Simulation summary

| crystal | system | theory | remark | result |
|---|---|---|---|---|
| Ga2O3 in the amorphous phase | O atom (bonded to 3 Ga at 1.84 to 2.01 Å), undefected host, quenched structure no. 2 | HSE06 on r2SCAN geometries | such values missed their lab check; a learned potential made the glass; the sign means little, as η is near 1 | nuclear quadrupole coupling constant C_Q of ¹⁷O 4.90 MHz |
| InGaZnO4 in the amorphous phase | O atom (bonded to 3 In and 1 Zn; 2.74 Å from the defect) at interstitial H (charge +1; as a hydroxyl; nearest metals Zn at 2.3 Å, Zn at 2.5 Å, In at 2.5 Å, In at 2.6 Å and In at 2.8 Å) | r2SCAN | such values missed their lab check; a learned potential made the glass | nuclear quadrupole coupling constant C_Q of ¹⁷O -2.73 MHz; η (EFG) 0.81 |
| amorphous In-Ga-Zn oxide (In:Ga:Zn = 1:3:2) | O atom (bonded to 1 In, 1 Ga and 2 Zn; 2.70 Å from the defect) at interstitial H (charge -1; as H on metal; nearest metals Zn at 1.9 Å, In at 1.9 Å, Ga at 2.6 Å, In at 2.8 Å and Zn at 2.8 Å) | r2SCAN | such values missed their lab check; a learned potential made the glass; usually not the lowest form at this charge; includes a lasting rearrangement of the glass | nuclear quadrupole coupling constant C_Q of ¹⁷O 1.28 MHz; η (EFG) 0.41 |
| amorphous indium-zinc oxide (1:1 In:Zn) | O atom (bonded to 2 In and 1 Zn; 2.39 Å from the defect) at interstitial H (charge -1; as a hydroxyl; nearest metals Zn at 2.4 Å, Zn at 2.6 Å, Zn at 2.7 Å, Zn at 2.7 Å and Zn at 2.9 Å) | LAK on r2SCAN geometries | such values missed their lab check; a learned potential made the glass; it may ionize in a larger cell; metals trap two of the electrons, and in HSE06 such forms are almost never as stable as charge +1; includes a lasting rearrangement of the glass | nuclear quadrupole coupling constant C_Q of ¹⁷O 4.89 MHz |
| amorphous indium gallium zinc oxide with an atomic ratio of In:Ga:Zn = 5:1:3 | O atom (bonded to 2 In, 1 Ga and 1 Zn; 3.12 Å from the defect) at an O vacancy holding two H (charge 0; as two H on metals; the missing O was bonded to 3 In and 1 Zn; nearest metals In at 1.9 Å, In at 2.5 Å, In at 2.5 Å, Zn at 2.6 Å and In at 3.6 Å) | HSE06 on r2SCAN geometries | such values missed their lab check; a learned potential made the glass; the sign means little, as η is near 1 | nuclear quadrupole coupling constant C_Q of ¹⁷O 1.40 MHz |
| amorphous indium gallium zinc oxide with an atomic ratio of In:Ga:Zn = 4:1:1 | O atom (bonded to 3 In; to 4 In without the defect; 3.67 Å from the defect) at an O vacancy (charge 0; the missing O was bonded to 4 In; nearest metals In at 1.7 Å, In at 1.9 Å, In at 2.4 Å, In at 2.7 Å and In at 3.5 Å) | HSE06 on r2SCAN geometries | such values missed their lab check; a learned potential made the glass | nuclear quadrupole coupling constant C_Q of ¹⁷O 2.55 MHz |
| amorphous indium gallium zinc oxide with an atomic ratio of In:Ga:Zn = 3:1:2 | O atom (bonded to 2 In and 2 Zn; 2.97 Å from the defect) at interstitial H (charge -1; as a hydroxyl; nearest metals Zn at 2.3 Å, Zn at 2.5 Å, In at 2.6 Å, In at 2.6 Å and In at 2.9 Å) | LAK on r2SCAN geometries | such values missed their lab check; a learned potential made the glass; it may ionize in a larger cell; metals trap two of the electrons, and in HSE06 such forms are almost never as stable as charge +1; the sign means little, as η is near 1 | nuclear quadrupole coupling constant C_Q of ¹⁷O -2.37 MHz |
| amorphous indium gallium zinc oxide with an atomic ratio of In:Ga:Zn = 1:3:6 | O atom (bonded to 1 In, 1 Ga and 2 Zn; 2.63 Å from the defect) at an O vacancy (charge +2; the missing O was bonded to 1 In, 2 Ga and 1 Zn; nearest metals Zn at 2.3 Å, In at 2.6 Å, Ga at 2.8 Å, Ga at 2.9 Å and Ga at 3.1 Å) | HSE06 on r2SCAN geometries | such values missed their lab check; a learned potential made the glass | nuclear quadrupole coupling constant C_Q of ¹⁷O -3.72 MHz |
| amorphous indium gallium zinc oxide with an atomic ratio of In:Ga:Zn = 1:1:2 | O atom (bonded to 1 In, 1 Ga and 1 Zn; 3.06 Å from the defect) at an O vacancy (charge +2; the missing O was bonded to 2 Ga and 1 Zn; nearest metals Ga at 2.1 Å, Zn at 2.4 Å, Zn at 3.1 Å, Ga at 3.2 Å and Zn at 3.5 Å) | r2SCAN | such values missed their lab check; a learned potential made the glass | nuclear quadrupole coupling constant C_Q of ¹⁷O 4.90 MHz; η (EFG) 0.44 |
| amorphous In-Zn oxide (In:Zn = 1:2) | O atom (bonded to 2 In and 2 Zn; 2.49 Å from the defect) at an O vacancy holding two H (charge 0; as two H on metals; the missing O was bonded to 4 In; nearest metals In at 2.3 Å, In at 2.6 Å, In at 2.6 Å, In at 2.8 Å and Zn at 3.0 Å) | HSE06 on r2SCAN geometries | such values missed their lab check; a learned potential made the glass | nuclear quadrupole coupling constant C_Q of ¹⁷O 2.95 MHz |
| amorphous In-Ga-Zn oxide (In:Ga:Zn = 4:2:3) | O atom (bonded to 2 In, 1 Ga and 1 Zn; 3.57 Å from the defect) at interstitial H (charge -1; as a hydroxyl; nearest metals In at 2.3 Å, Zn at 2.5 Å, In at 2.6 Å, Zn at 2.8 Å and In at 2.9 Å) | LAK on r2SCAN geometries | such values missed their lab check; a learned potential made the glass; metals trap two of the electrons, and in HSE06 such forms are almost never as stable as charge +1; includes a lasting rearrangement of the glass; the sign means little, as η is near 1 | nuclear quadrupole coupling constant C_Q of ¹⁷O 1.91 MHz |
| amorphous In-Ga oxide (In:Ga = 3:1) | O atom (bonded to 4 In; 3.09 Å from the defect) at interstitial H (charge -1; as H on metal; nearest metals Ga at 1.7 Å, In at 1.7 Å, Ga at 2.6 Å, In at 2.9 Å and In at 3.4 Å) | r2SCAN | such values missed their lab check; a learned potential made the glass; usually not the lowest form at this charge; includes a lasting rearrangement of the glass | nuclear quadrupole coupling constant C_Q of ¹⁷O -2.75 MHz; η (EFG) 0.35 |
| In2O3 in the amorphous phase | O atom (bonded to 3 In at 2.08 to 2.14 Å), undefected host, quenched structure no. 2 | r2SCAN with semicore states | such values missed their lab check; a learned potential made the glass | nuclear quadrupole coupling constant C_Q of ¹⁷O 5.52 MHz |
| amorphous indium-gallium oxide (1:1 In:Ga) | O atom (bonded to 2 In and 2 Ga; 2.82 Å from the defect) at an O vacancy holding one H (charge -1; as H on metal; the missing O was bonded to 3 In; nearest metals In at 1.7 Å, In at 1.9 Å, In at 2.4 Å, Ga at 3.4 Å and In at 3.4 Å) | r2SCAN | such values missed their lab check; a learned potential made the glass; metals trap two of the electrons, and in HSE06 such forms are almost never as stable as charge +1 | nuclear quadrupole coupling constant C_Q of ¹⁷O 3.09 MHz; η (EFG) 0.39 |
| amorphous indium gallium zinc oxide with an atomic ratio of In:Ga:Zn = 3:1:1 | O atom (bonded to 4 In at 2.14 to 2.31 Å), undefected host, quenched structure no. 2 | r2SCAN with semicore states | such values missed their lab check; a learned potential made the glass | nuclear quadrupole coupling constant C_Q of ¹⁷O 1.64 MHz |
| amorphous indium gallium zinc oxide with an atomic ratio of In:Ga:Zn = 1:2:1 | O atom (bonded to 2 Ga and 1 Zn; 2.76 Å from the defect) at interstitial H (charge +1; as a hydroxyl; nearest metals Ga at 2.4 Å, Zn at 2.7 Å, In at 2.7 Å, Ga at 2.8 Å and In at 3.0 Å) | r2SCAN | such values missed their lab check; a learned potential made the glass | nuclear quadrupole coupling constant C_Q of ¹⁷O 5.91 MHz; η (EFG) 0.73 |
| amorphous Ga-Zn oxide (Ga:Zn = 1:5) | O atom (bonded to 4 Zn at 1.95 to 2.00 Å), defect-free, quenched sample 2 | HSE06 on r2SCAN geometries | such values missed their lab check; a learned potential made the glass; the sign means little, as η is near 1 | nuclear quadrupole coupling constant C_Q of ¹⁷O -1.85 MHz |
| amorphous In-Ga-Zn oxide (In:Ga:Zn = 2:2:1) | O atom (bonded to 2 In and 1 Ga at 1.83 to 2.12 Å), defect-free, quenched sample 4 | r2SCAN with semicore states | such values missed their lab check; a learned potential made the glass | nuclear quadrupole coupling constant C_Q of ¹⁷O 6.03 MHz |
| amorphous indium gallium zinc oxide with an atomic ratio of In:Ga:Zn = 3:2:1 | O atom (bonded to 2 In, 1 Ga and 1 Zn; 3.96 Å from the defect) at interstitial H (charge -1; as H on metal; nearest metals In at 1.9 Å, In at 1.9 Å, Zn at 2.7 Å, In at 3.2 Å and In at 3.3 Å) | HSE06 on r2SCAN geometries | such values missed their lab check; a learned potential made the glass; usually not the lowest form at this charge; the sign means little, as η is near 1 | nuclear quadrupole coupling constant C_Q of ¹⁷O 2.28 MHz |
| amorphous indium gallium zinc oxide with an atomic ratio of In:Ga:Zn = 2:1:2 | O atom (bonded to 3 In at 2.03 to 2.36 Å), undefected host, quenched structure no. 4 | LAK on r2SCAN geometries | such values missed their lab check; a learned potential made the glass | nuclear quadrupole coupling constant C_Q of ¹⁷O 4.54 MHz |